Calculated properties

YMnSiN, (100)-oriented slab, about 7 Å thick (on the ordered crystal's own axes), with Co for the outermost Mn / HSE06 hybrid DFT (remark: doubtful) / E_vac − E_F: 3.3 eV
ScCoGe, (10-10)-oriented slab, about 11 Å thick (on the ordered crystal's own axes), with Hf for the outermost Sc / DFT (PBEsol) / E_vac − E_F: 4.0 eV
ZrRuRhGa(110) [#216], 11.0 Å film / rev-vdW-DF2 / E_vac − E_F: 4.4 eV
CaLa4Au5(101) [#123], 10.8 Å film / DFT (PBEsol) / E_vac − E_F: 3.4 eV